First-principles data

| Formula | Space group | Case | Functional | Lowest static phonon frequency in the supercell at 300 K (SCPH, machine-learned potential) [cm-1] | SCPH static frequency of the lowest cell-doubling phonon at 300 K with an MLIP [cm-1] | Lowest static optical phonon frequency at Γ, if that mode is polar (SCPH, ML potential, 300 K) [cm-1] | σ^A(300 K) from SCPH using an ML potential | Vibrational free energy at 300 K from SCPH with a machine-learned potential [meV per atom] | Dynamical stabilization temperature (SCPH, machine-learned potential) [K] |
|---|---|---|---|---|---|---|---|---|---|
| NaBiCu₂Cl₆ | R-3 | temperature: 300 | PET-OMAD, anharmonic (SCPH) (on a structure that the potential relaxed and DFT didn't) | 18 | 21 | 35 | 0.42 | -52.4 | 0.0 |